DFT results

InGaAlAs3 (P3m1, trigonal)
functional: PBEsol
lattice constant a: 4.106 angstrom
unit-cell parameter c: 10.09 angstrom
D_calc: 4.918 g/cc
average nearest-neighbor distance: 2.481 angstrom
minimum distance between any two atoms: 2.446 angstrom

AlIn2GaAs4 (P-42m, tetragonal)
functional: PBEsol+D3(BJ)
cell volume per atom: 25 Å³ per atom

NbWSi4 (P-1, triclinic)
functional: PBEsol
electronic DOS in a window of about ±0.4 eV centered on the Fermi energy: 0.259 states/eV per atom
shear modulus (VRH average): 167.3 GPa
VRH-averaged elastic modulus E: 395.0 GPa
νH: 0.181
polycrystalline longitudinal elastic wave velocity vl: 7.440 km s⁻¹
isotropic aggregate VS: 4.646 km s⁻¹

Sb4SeS5, two-dimensional structure
functional: PBE+D3
remark: doubtful
E_vac − E_VBM: 6.4 eV